First-principles data

MgHf2CoNi2Sb3 (P3m1), gap: own, wavelength: 365, period: 100, width: 30, height: 150 / r2SCAN, with independent particles / refractive index n of the film at 365 nm: 3.65 / 365 nm k value of the film: 2.47